Simulation summary

When TiPtSe4 (P2/m) is calculated with r²SCAN+D3(BJ), the cell parameter a is 5.919 angstrom, the lattice constant b is 3.641 angstrom, the unit-cell edge length c is 6.104 angstrom, the calculated density is 7.056 g/cm3, the avg. NN distance r_NN is 2.530 angstrom and the β (conventional cell) is 91.26 deg.
When ordered Hf0.5Zr0.5O2 (Pc, monoclinic) (under uniaxial strain of +0.8% in the [010] direction) is calculated with GGA-PBEsol, the cell parameter a is 5.019 angstrom, the lattice constant b is 5.279 angstrom, the unit-cell edge length c is 5.045 angstrom, the calculated density is 8.291 g/cm3, the avg. NN distance r_NN is 2.064 angstrom and the shortest center-to-vertex distance in the Hf coordination polyhedron is 2.040 angstrom.
We ran GGA-PBE on ErCo6Sn2Ge4 (P6/mmm, hexagonal) and found that its cell parameter a is 5.171 angstrom and its unit-cell edge length c is 8.145 angstrom.
We ran GGA-PBEsol on Y2InGaO6 (P-6m2) (at 8 GPa) and found that its cell parameter a is 3.536 angstrom, its unit-cell edge length c is 11.61 angstrom, its calculated density is 6.057 g/cm3, its avg. NN distance r_NN is 2.028 angstrom, its shortest center-to-vertex distance in the Y coordination polyhedron is 2.240 angstrom and its first-shell Y bond distance (max.) is 2.257 angstrom.
When In2BAlN4 (I-4, tetragonal) (-2% (001) biaxial strain) is calculated with GGA-PBEsol, the cell parameter a is 4.473 angstrom, the unit-cell edge length c is 8.740 angstrom, the calculated density is 6.143 g/cm3, the avg. NN distance r_NN is 1.773 angstrom, the shortest center-to-vertex distance in the In coordination polyhedron is 2.136 angstrom and the first-shell In bond distance (max.) is 2.163 angstrom.
When eta2-AlCu (C2/m) is calculated with r²SCAN, the cell parameter a is 11.96 angstrom, the lattice constant b is 4.066 angstrom, the unit-cell edge length c is 6.854 angstrom, the calculated density is 5.497 g/cm3, the avg. NN distance r_NN is 2.447 angstrom and the β (conventional cell) is 124.9 deg. When it is measured, the density is 5.31 g/cm³ (η).
We ran GGA-PBEsol on Sn6SSe2Te3 (C2/m, monoclinic) (-1% (001) biaxial strain) and found that its cell parameter a is 7.388 angstrom, its lattice constant b is 12.80 angstrom, its unit-cell edge length c is 7.486 angstrom, its calculated density is 6.385 g/cm3, its avg. NN distance r_NN is 2.965 angstrom and its shortest center-to-vertex distance in the Se coordination polyhedron is 2.968 angstrom.
We ran GGA-PBE on CoFe (P-6m2, hexagonal) (-0.5% (0001) biaxial strain) and found that its cell parameter a is 2.487 angstrom, its unit-cell edge length c is 4.218 angstrom, its calculated density is 8.438 g/cm3, its avg. NN distance r_NN is 2.487 angstrom, its shortest center-to-vertex distance in the Fe coordination polyhedron is 2.487 angstrom and its first-shell Fe bond distance (max.) is 2.551 angstrom. Experimentally, unstrained CoFe (phase not stated) has a density of 8.3 g/cm³ (Permendur, nominal 50% Co).